DFT results

PtNiSi2 (Pmc21), (010) surface, 17.6 Å film | DFT-PBE | work function: 4.70 eV
zirconium chloronitride (ZrNCl), sulfur at the chlorine position (SCl) in a sheet, on 1 of 8 sublattice sites | DFT-PBE (remark: doubtful) | work function: 6.94 eV
CoNiSi2 (Pmc21), (010) surface, 17.5 Å film | DFT-PBE | work function: 4.17 eV
HfNbC2, (11-20) thin film, t_film ≈ 8 Å, surface ∥ parent {110}_cubic, outermost Nb → Ta | DFT-PBEsol | work function: 3.80 eV